When substitutional iron on the nickel site in Ni2YbB2C (I4/mmm, No. 139) (10% Fe) is calculated with HSEsol, the density of states N(E) averaged over approximately E_F ± 0.4 eV is 0.291 states/eV per atom.
We ran HSE12s on the (100) face of ordered Ta0.5Nb0.5W3 (Imm2, No. 44) (7.9 Å film) and found that its density of states N(E) averaged over approximately E_F ± 0.2 eV is 0.770 states/eV per atom.
We ran DFT (r2SCAN) on a neutral titanium vacancy defect in TiHf2CN2 (P-3m1, No. 164) (24-atom cell) and found that its density of states N(E) averaged over approximately E_F ± 0.4 eV is 0.199 states/eV per atom.
When substitutional cerium on the lanthanum site (19-fold site) in Ti2La2SiO9 (C2/m, No. 12) (1 in 4) is calculated with SevenNet-0+D3(BJ) (machine-learned potential), the substitution energy is 0.5 eV.
We ran WC on NaO (Cmce) and found that its theoretical band gap is 2.5 eV.
We ran DFT (PBEsol) on a neutral titanium vacancy defect (7-fold site) in ordered Zr0.5Ti0.5Si0.5Ge0.5 (Pm, No. 6) (32-atom cell) and found that its density of states N(E) averaged over approximately E_F ± 0.4 eV is 0.445 states/eV per atom.
We ran BEEF-vdW on substitutional gold on the copper site in ordered CuGa0.5Al1.5 (P-4m2, No. 115) (1 in 8) and found that its density of states N(E) averaged over approximately E_F ± 0.4 eV is 0.305 states/eV per atom.
We ran DFT (r2SCAN) on a (110) film of GaZnMg4 (about 12 Å thick, with In for the outermost Ga) and found that its vacuum work function is 3.9 eV.
When substitutional hafnium on the niobium site (site 1 of 2) in IrNb (Pmma, No. 51) (1 in 12) is calculated with TM (remark: doubtful: it includes the strain energy of another functional's geometry), the substitution energy is -0.4 eV.
When the (010) face of ordered Ga0.5Al0.5N (Pna2_1, No. 33) (12.6 Å film) is calculated with hybrid DFT (HSE06), the ionisation energy is 6.6 eV.
We ran DFT (r2SCAN) on Bi2La7SbN2 (I4/mmm, No. 139) and found that its a-axis lattice constant is 5.049 angstrom and its lattice parameter c is 27.00 angstrom.
When Cd substituting for Ag in Pd2Au5Ag (Pbam) (1 in 4) is calculated with DFT (r2SCAN), the a-axis lattice constant is 5.767 angstrom, the unit cell dimension b is 11.51 angstrom, the lattice parameter c is 4.058 angstrom, the mean dopant–neighbour distance over the 12 closest atoms is 2.879 angstrom and the ΔV/V (per-atom volumes) is 0.368 %.
When Cu3Pd (I4/mmm, No. 139) is calculated with TM, the theoretical band gap is 0.0 eV. Experiment gives Cu3Pd (Fm-3m) a band gap of 0 eV (a metal, no gap).
We ran HISS on Lu substituting for Mo in MoP (P3m1) (1 in 18) and found that its density of states N(E) averaged over approximately E_F ± 0.4 eV is 0.300 states/eV per atom.
When Cu2PtCo (I4/mmm, No. 139) is calculated with EAM (force field), the atomic volume is 12 Å3/atom.
When the (11-20) face of GaPd2La (R-3m, No. 166) (4.4 Å film) is calculated with hybrid DFT (HSE06), the vacuum work function is 3.8 eV.
We ran vdW-DF-cx on S substituting for As (site 1 of 4) in CdAl4As4Se (R3m) (1 in 16) (remark: doubtful: it includes the strain energy of another functional's geometry) and found that its substitution energy is 0.0 eV.
When a neutral gallium antisite on the antimony site (site 6 of 6) in ordered Ga0.5Al0.5As0.25Sb0.75 (Cm, No. 8) (48-atom cell, from the pure elements) is calculated with DFT-LDA (remark: doubtful: it includes the strain energy of another functional's geometry), the defect formation enthalpy ΔH_f is 2.0 eV.
We ran DFT (r2SCAN) on substitutional hafnium on the tungsten site in WTa2N3 (P3, No. 143) (1 in 6) and found that its density of states N(E) averaged over approximately E_F ± 0.4 eV is 0.309 states/eV per atom.
We ran DFT (r2SCAN) on substitutional lead on the titanium site in corundum-type Ti2O3 (R-3c, No. 167) (1 in 16) and found that its a-axis lattice constant is 5.172 angstrom, its lattice parameter c is 13.76 angstrom, its mean dopant–neighbour distance over the 6 closest atoms is 2.403 angstrom and its ΔV/V (per-atom volumes) is 3.008 %.
We ran r²SCAN-L on a neutral platinum antisite on the rhodium site in PtRhGe (F-43m, No. 216) (24-atom cell) and found that its density of states N(E) averaged over approximately E_F ± 0.4 eV is 0.320 states/eV per atom.
When a (100) film of CaZn2AlSi (about 12 Å thick ({100} on the underlying tetragonal axes), with Li for the outermost Ca) is calculated with DFT (r2SCAN), the density of states N(E) averaged over approximately E_F ± 0.2 eV is 0.231 states/eV per atom.
We ran HSE06+D3(BJ) on substitutional bromine on the sulfur site in BSF (P2_1/m, No. 11) (1 in 16) and found that its theoretical energy of the lowest unoccupied state relative to the highest occupied state is 0.000 eV.
When Te substituting for As in Fr3Cu3As2 (R-3m) (1 in 8) is calculated with MS-PBEl (remark: doubtful: it includes the strain energy of another functional's geometry), the substitution energy is 0.2 eV.
We ran HISS on the (010) face of HgPb2S2I2 (C2/m, No. 12) (8.9 Å film) and found that its theoretical band gap is 3.3 eV.
We ran DFT (PBEsol) on Zr6SnBi2 (P-62m) (remark: without LO-TO splitting) and found that its highest phonon wavenumber at q = 0 (without LO–TO splitting) is 252 cm-1.
When Al2Cu2ZnTe6 (P1, No. 1) is calculated with DFT (PBEsol), the density of states N(E) averaged over approximately E_F ± 0.4 eV is 0.429 states/eV per atom and the excess enthalpy over a mechanical mixture of R3 Zn3Al2Te6 and R3 Cu3Al2Te6 is 10.8 meV per atom.
We ran DFT (r2SCAN) on the (11-20) face of SnMn2F6 (P-31m, No. 162) (5.5 Å film) and found that its EA is 2.4 eV.
When the (100) face of CuAg2Mg (I4/mmm, No. 139) (6.0 Å film) is calculated with hybrid DFT (HSE06), the theoretical band gap is 0.0 eV.
When Li2KF3 (I4/mmm, No. 139) is calculated with hybrid DFT (HSE06), the theoretical direct gap E_g,dir is 9.403 eV and the direction-averaged hole mass m_h (harmonic mean) is 2.067 mₑ.
We ran DFT (r2SCAN) on substitutional strontium on the barium site in AlPtCaBa (R3m, No. 160) (1 in 7) and found that its a-axis lattice constant is 4.351 angstrom, its lattice parameter c is 24.50 angstrom, its mean dopant–neighbour distance over the 6 closest atoms is 3.320 angstrom and its ΔV/V (per-atom volumes) is -0.913 %.
We ran DFT (r2SCAN) on the (11-20) face of CoCuS2 (R-3m, No. 166) (5.0 Å film) and found that its vacuum work function is 5.3 eV.